Computed values

Calculations on the elementary step HCN* → CN* + H* on the Si-terminated (011) surface of PtSi (axes b < a < c) with optB88-vdW//rev-vdW-DF2 (remark: the same calculation in rev-vdW-DF2 missed its lab check; the saddle is mainly another motion than the bond's breaking) yield a transition-state energy relative to the adsorbed reactant of 0.79 eV and a TS energy vs. gas-phase reactant of -0.35 eV.
With optB88-vdW//rev-vdW-DF2, we obtain for the reaction CH3NCH* → CH3NC* + H* on Rh(111) (remark: the same calculation in rev-vdW-DF2 missed its lab check) a transition-state energy relative to the adsorbed reactant of 0.82 eV.